Q: What does spin-polarised G0W0 from HSE06 (with r2SCAN+U's spin-orbit coupling added) give for HgNi₂O₃ [R3̄m] (start: HSE06)?
A: The SOC-corrected G₀W₀ bandgap (HSE06 starting point) is 1.89 eV, the splitting between majority- and minority-spin CBMs (HSE06-based G0W0, SOC included) is 0.00 eV and the separation between the CBM and the lowest empty d state in spin-orbit-corrected one-shot GW starting from HSE06 is 3.39 eV.